First-principles data

ordered GaP0.2As0.8 (space group Cm) / DFT-PBEsol / calculated maximum gap around the Fermi energy 0.673 eV / calculated ε(lowest unoccupied) − ε(highest occupied) 0.673 eV [expt.: GaP0.2As0.8 (alloy, F-43m): band gap 1.65 eV (300 K, direct, electroreflectance)]
HfSi2N4 (space group R3m) / DFT (LDA) / static dielectric constant κ 22